| formula | method | nearest-neighbour distance to Ag at the preferred adsorption site [Å] | adatom z coordinate at its ground-state site, with the clean surface's topmost atom at z = 0 [Å] | Bader charge at the most stable site [e] | magnitude of the adatom's Hirshfeld magnetic moment (spin only) at the lowest-energy site [Bohr magnetons] | hcp versus fcc hollow energy difference, hcp minus fcc [eV] |
|---|---|---|---|---|---|---|
| isolated H adatom on Ag(111) | r²SCAN+rVV10 | 1.93 | 0.99 | -0.24 | 0.00 | 0.005 |